Simulation summary

1. 4H-SiC (P63mc), Cl on C's site, on the hexagonal site of C, net spin 0 μB at charge +1 and 1 μB at charge 0: HSE06 + one-dimensional multiphonon theory (remark: the spin is unsure; a lower electronic state was found; the carrier changes its orbital on the way; from an extrapolated curve; near or past the s-wave limit, so it only shows fast capture; such values missed their lab check badly, and real capture can be far faster) direct multiphonon capture cross-section at 300 K (electron capture at charge +1) 2.6e-13 cm², direct multiphonon capture cross-section at 150 K (electron capture at charge +1) 5.4e-13 cm², direct multiphonon capture cross-section at 450 K (electron capture at charge +1) 1.6e-13 cm², direct multiphonon capture coefficient at 300 K (electron capture at charge +1) 5e-06 cm³/s, activation energy of the capture cross-section near 300 K (electron capture at charge +1) -0.03 eV
2. β-N4Si3, mercury-for-silicon substitution, net spin 1 μB at charge -1 and 0 μB at charge -2: r2SCAN + one-dimensional multiphonon theory with HSE06 coupling (remark: from an extrapolated curve; other routes probably dominate; such values missed their lab check badly, and real capture can be far faster) direct multiphonon capture cross-section at 300 K (hole capture at charge -2) 2.3e-16 cm²
3. HfZrO4 (Pc), Mn on Hf's site, net spin 3 μB at charge 0 and 4 μB at charge -1: r2SCAN + one-dimensional multiphonon theory with HSE06 coupling (remark: from an extrapolated curve; such values missed their lab check badly, and real capture can be far faster) direct multiphonon capture cross-section at 300 K (electron capture at charge 0) 7.3e-20 cm²
4. monoclinic HfO2 (P21/c, No. 14), mercury-for-hafnium substitution, net spin 0 μB at charge +2 and 1 μB at charge +1: HSE06 + one-dimensional multiphonon theory (remark: the host also self-traps holes; such values missed their lab check badly, and real capture can be far faster) direct multiphonon capture cross-section at 300 K (hole capture at charge +1) 6.2e-18 cm², direct multiphonon capture cross-section at 150 K (hole capture at charge +1) 9.9e-19 cm², direct multiphonon capture cross-section at 450 K (hole capture at charge +1) 1.3e-17 cm², direct multiphonon capture coefficient at 300 K (hole capture at charge +1) 4.1e-11 cm³/s, activation energy of the capture cross-section near 300 K (hole capture at charge +1) 0.06 eV
5. alpha-Al2O3 (R-3c), P on Al's site, net spin 0 μB at charge +2 and 1 μB at charge +1: HSE06 + one-dimensional multiphonon theory (remark: one charge is never the lowest (negative U); from an extrapolated curve; near or past the s-wave limit, so it only shows fast capture; such values missed their lab check badly, and real capture can be far faster) direct multiphonon capture cross-section at 300 K (electron capture at charge +2) 1.8e-12 cm², direct multiphonon capture cross-section at 150 K (electron capture at charge +2) 3.9e-12 cm², direct multiphonon capture cross-section at 450 K (electron capture at charge +2) 1.1e-12 cm², direct multiphonon capture coefficient at 300 K (electron capture at charge +2) 3.5e-05 cm³/s, activation energy of the capture cross-section near 300 K (electron capture at charge +2) -0.03 eV
6. AlN, nitrogen monovacancy, net spin 0 μB at charge +1 and 1 μB at charge 0: DD-r2SCAN + one-dimensional multiphonon theory with HSE06 coupling (remark: from an extrapolated curve; other routes probably dominate; such values missed their lab check badly, and real capture can be far faster) direct multiphonon capture cross-section at 300 K (electron capture at charge +1) 2.6e-17 cm²
7. Si, interstitial iridium atom, net spin 1 μB at charge 0 and 0 μB at charge -1: r2SCAN + one-dimensional multiphonon theory with HSE06 coupling (remark: the carrier changes its orbital on the way; such values missed their lab check badly, and real capture can be far faster) direct multiphonon capture cross-section at 300 K (electron capture at charge 0) 2.9e-16 cm²
8. GaN, strontium-for-gallium substitution, net spin 1 μB at charge 0 and 0 μB at charge -1: DD-r2SCAN + one-dimensional multiphonon theory with HSE06 coupling (remark: from an extrapolated curve; near or past the s-wave limit, so it only shows fast capture; such values missed their lab check badly, and real capture can be far faster) direct multiphonon capture cross-section at 300 K (hole capture at charge -1) 1.2e-14 cm²
9. InGaZnO4 (P2/m), Cr on Ga's site, with its cations ordered, net spin 2 μB at charge +1 and 3 μB at charge 0: HISS + one-dimensional multiphonon theory with HSE06 coupling (remark: other routes probably dominate; depends on where the coupling is taken; such values missed their lab check badly, and real capture can be far faster) direct multiphonon capture cross-section at 300 K (electron capture at charge +1) 3.2e-17 cm²
10. zinc-blende GaP (F-43m), O on P's site, net spin 1 μB at charge 0 and 0 μB at charge -1: HISS + one-dimensional multiphonon theory with HSE06 coupling (remark: one vibration describes it poorly; from an extrapolated curve; other routes probably dominate; such values missed their lab check badly, and real capture can be far faster) direct multiphonon capture cross-section at 300 K (hole capture at charge -1) 3.9e-16 cm²
11. zircon-type HfO4Si, hafnium monovacancy, net spin 2 μB at charge +2 and 1 μB at charge +1, in a metastable form at charge +1: DD-r2SCAN + one-dimensional multiphonon theory with HSE06 coupling (remark: from an extrapolated curve; such values missed their lab check badly, and real capture can be far faster) direct multiphonon capture cross-section at 300 K (hole capture at charge +1) 1.5e-18 cm²
12. alpha-quartz O2Si (P3221, No. 154), arsenic–vacancy complex (As_Si–V_O), net spin 0 μB at charge +1 and 1 μB at charge 0, in a metastable form at charge 0: HSE06 + one-dimensional multiphonon theory (remark: one vibration describes it poorly; from an extrapolated curve; near or past the s-wave limit, so it only shows fast capture; such values missed their lab check badly, and real capture can be far faster) direct multiphonon capture cross-section at 300 K (electron capture at charge +1) 8.9e-14 cm², direct multiphonon capture cross-section at 150 K (electron capture at charge +1) 7e-14 cm², direct multiphonon capture cross-section at 450 K (electron capture at charge +1) 9.7e-14 cm², direct multiphonon capture coefficient at 300 K (electron capture at charge +1) 1.5e-06 cm³/s, activation energy of the capture cross-section near 300 K (electron capture at charge +1) 0.01 eV